Simulation summary

compound  space group  method  wavelength (dip in reflectance) [nm]  reflectance (dip in reflectance) [%]
ordered Mg<sub>4.5</sub>Zn<sub>0.5</sub>In  P4/mmm  DFT (r2SCAN)  530  81
Sr<sub>3</sub>IrIn<sub>3</sub>Ge<sub>2</sub>  P-62m  DFT (r2SCAN)  450  44